{"formula": "one Ca atom on free-standing monolayer 1H-MoS2 with three empty S columns about one ring", "xc": "HSE06+rVV10 on r²SCAN+rVV10 geometries", "remark": "the same calculation in r2SCAN+rVV10 missed its lab check", "transition-state energy for penetration relative to the free atom [eV]": -1.57, "transition-state energy of through-layer migration, adatom on the pristine layer as reference [eV]": -0.03}
{"formula": "a single Pt adatom on one layer of pseudomorphic Cu on Pt(111)", "xc": "r²SCAN+rVV10", "remark": "the added element's arrangement is assumed", "adatom–Cu bond length (shortest) at the lowest-barrier diffusion transition state [Å]": 2.39, "perpendicular height at the transition state for the most favourable hop, referenced to the clean surface's highest atom [Å]": 1.57, "Bader charge at the transition state of the lowest-barrier hop [e]": -0.53, "abs(m_s) of the adatom from Hirshfeld partitioning, saddle point of the lowest-barrier hop [μ_B]": 0.01}